Simulation summary

At the DFT (LDA) level, a neutral Sc-on-Ir antisite in ScTiIrCo (F-43m) (32-atom cell, from the pure elements) (remark: doubtful) shows a formation energy E_f of 2.8 eV.

At the DFT (LDA) level, the neutral point defect Va_Se (8-fold site) in CsCu4Se3 (P4/mmm) (32-atom supercell, elemental reference states) (remark: doubtful: it includes the strain energy of another functional's geometry) shows a formation energy E_f of 1.6 eV.

At the DFT (PBEsol) level, the neutral point defect Va_Ta (site 1 of 2) in LuScTa2O8 (P2) (24-atom supercell, elemental reference states) shows a formation energy E_f of 15.4 eV.

According to DFT (r2SCAN), the neutral point defect Va_In (4-fold site) in Ba2ZnIn3Ga4 (P-4m2) (30-atom supercell, elemental reference states) has a formation energy E_f of 1.3 eV.

According to rev-vdW-DF2, the neutral point defect Va_S (site 3 of 4) in ZrTaMo2S8 (P-6m2) (36-atom supercell, elemental reference states) (remark: doubtful: the cells may differ in a second way, such as a distortion that only some of them made, so their differences needn't come from the stated change) has a formation energy E_f of 3.5 eV.

At the rev-vdW-DF2 level, the neutral point defect Ar_i in Nb4AlGeC2 (P-6m2) (32-atom supercell, elemental reference states) (remark: doubtful: it includes the strain energy of another functional's geometry) shows a formation energy E_f of 7.3 eV.

According to DFT (r2SCAN), the neutral point defect Va_Te (site 3 of 3) in In3GaTe4 (Pmmm) (32-atom supercell, elemental reference states) (remark: doubtful: it includes the strain energy of another functional's geometry) has a formation energy E_f of 1.4 eV.

According to DFT (r2SCAN), the neutral point defect Va_Ge (site 5 of 6) in Ge6S3SeTe2 (Pm) (24-atom supercell, elemental reference states) (remark: doubtful: it includes the strain energy of another functional's geometry) has a formation energy E_f of -0.2 eV.